formula	space group	functional	result
LaPt3Ge	Cmcm	r2SCAN	elastic constant (C11) 194 GPa; elastic constant (C12) 153 GPa; elastic constant (C13) 124 GPa; elastic constant (C22) 199 GPa; elastic constant (C23) 111 GPa; elastic constant (C33) 239 GPa
Sc4IrZn3	P4/mmm	r2SCAN	elastic constant (C11) 184 GPa; elastic constant (C12) 40.1 GPa; elastic constant (C13) 80.1 GPa; elastic constant (C33) 135 GPa; elastic constant (C44) 73.4 GPa; elastic constant (C66) 30.2 GPa
SrAg<sub>5</sub>Ge<sub>2</sub>	Immm	r2SCAN	elastic constant (C44) 7.6 GPa; elastic constant (C55) 31.0 GPa; elastic constant (C66) 26.6 GPa
ZrAu<sub>2</sub>Zn	Pmmn	r2SCAN	elastic constant (C44) 39.0 GPa; elastic constant (C55) 9.9 GPa; elastic constant (C66) 43.8 GPa
MoRu<sub>2</sub>	C2/m	r2SCAN	elastic constant (C44) 134 GPa; elastic constant (C55) 152 GPa; elastic constant (C66) 129 GPa; elastic constant (C15) 0.6 GPa; elastic constant (C25) 23.8 GPa; elastic constant (C35) -3.9 GPa
CsAg<sub>3</sub>Se<sub>2</sub>	C2/m	r2SCAN+rVV10	elastic constant (C46) 7.1 GPa
anhydrous carnotite (KUVO<sub>6</sub>)	-	r2SCAN	elastic constant (C11) 42.2 GPa; elastic constant (C12) 29.3 GPa; elastic constant (C13) 24.0 GPa; elastic constant (C22) 99.8 GPa; elastic constant (C23) 45.5 GPa; elastic constant (C33) 101 GPa
CsYZnSe3	Cmcm	r2SCAN+rVV10	elastic constant (C11) 71.0 GPa; elastic constant (C12) 16.3 GPa; elastic constant (C13) 11.9 GPa; elastic constant (C22) 38.2 GPa; elastic constant (C23) 11.9 GPa; elastic constant (C33) 86.5 GPa